Calculated properties

Fe₂PtAl₃ (No. 123) | PET-OMat-S (machine-learned potential) (remark: without LO-TO splitting) | highest zone-center phonon 354 cm⁻¹
tetragonal CHN | HSE06+D3 (remark: without LO-TO splitting) | highest zone-center phonon 3206 cm⁻¹
HgZnSSe (No. 160), +1.5% (0001) biaxial strain | Stillinger-Weber (force field) (remark: without LO-TO splitting) | highest zone-center phonon 416 cm⁻¹
chromium diphosphide (No. 187) | vdW-DF3-opt1 (remark: without LO-TO splitting) | highest zone-center phonon 528 cm⁻¹